First-principles data

trigonal Re3TiS4Se4 (#156)
functional: rVV10
ΔEf: -0.43 eV/atom

trigonal Al2TaHf3C2 (#164), P-3m1-ordered, unlike-pair fraction 17%
functional: PBEsol
ΔEf: -0.69 eV/atom